DFT results

Ag2 S3 Si1 (Cmc2₁, no. 36) | HSE06 | magnetic moment per atom: 0.00 Bohr magnetons per atom
O5 Te1 Zn2 (C2/c, no. 15) | HSE06 | magnetic moment per atom: 0.00 Bohr magnetons per atom